At the PET-OMAD-S (machine-learned potential) level, As2CuZr6 in P-62m shows a stiffness matrix element C44 of 68.16 GPa, a Poisson's ratio (Voigt–Reuss–Hill average) of 0.289, a polycrystalline longitudinal elastic wave velocity v_l of 5.117 km/s, a polycrystalline transverse sound velocity of 2.788 km/s and a Debye temperature from elastic constants of 346.4 K.
According to DFT (PBEsol), Hf2Nb2Zn in I4/mmm has an electronic density of states near the Fermi level (within about 0.2 eV) of 0.986 states/eV per atom.
According to HSE06 hybrid DFT, the (11-20) surface plane of BaF6Ni in R-3m (11.0 Å thick layer) has a surface formation energy of 0.22 J m-2.
According to DFT (PBEsol), the (100) surface of Sr2MnTeO6 in I4/m (5.6 Å film) (remark: not the ground state) has an ionization potential of 4.82 eV.
At the r2SCAN meta-GGA level, CuIr3La4 in Pmm2 shows a lattice parameter a of 4.029 angstrom, a lattice constant b of 4.356 angstrom and a cell parameter along the c axis of 11.04 angstrom.
According to DFT (PBEsol), Al6CuPt in Pmmm has an incompressibility of 109 GPa.
At the r2SCAN+rVV10 level, a neutral W vacancy (next to 6 Te) in W2STe3 in Pmn21 (24-atom cell, from the pure elements) shows an energy of formation of 2.39 eV.
According to r2SCAN meta-GGA, rhombohedral CaO4U has a static dielectric constant of 18.1.
According to r2SCAN meta-GGA, a neutral nickel antisite on the platinum site in Al4Ni3Pt in I4/mmm (vs. pure elements, 32 atoms/cell) has an energy of formation of 0.76 eV.
According to r2SCAN meta-GGA, the (110) surface plane of ordered InSe0.5S0.5 in Pmn21 (7.6 Å thick layer) has an electron affinity of 4.64 eV.
At the SCAN+rVV10 level, In3Ir2Mg3Rh in P-62m shows an electronic density of states near the Fermi level (within about 0.2 eV) of 0.375 states/eV per atom.
According to r2SCAN meta-GGA, Al3Ru5Ti2 in P2/m has a shortest interatomic distance of 2.593 angstrom.
At the DFT (PBEsol) level, a neutral vacancy on the silicon sublattice (site 2 of 6) in C6GeSi6Sn in Cm (vs. pure elements, 28 atoms/cell) (remark: doubtful: it relaxed to a cell whose proportions differ from the given one's by over 8%) shows an energy of formation of 0.75 eV.
According to DFT (PBEsol), a neutral vacancy on the aluminum sublattice (site 5 of 6) in Al6As3P2Sb in P3m1 (vs. pure elements, 48 atoms/cell) (remark: doubtful) has an energy of formation of 3.07 eV.
At the r2SCAN meta-GGA level, a sheet of Hf3TaSe8 shows a lattice parameter a of 3.699 angstrom, a lattice constant b of 12.84 angstrom and a thickness d from the bottommost to the topmost atom of 3.163 angstrom.
At the r2SCAN+rVV10 level, an antimony-on-tellurium substitution (site 2 of 2) in ordered HgS0.25Te0.75 in P-4m2 (with 8.33% antimony) (remark: doubtful: the moment doesn't fit the electron count, so bands are partly filled on this k-mesh) shows a total magnetization of the cell of 0.748 Bohr magnetons and a largest local magnetic moment (spin contribution) of 0.127 Bohr magnetons.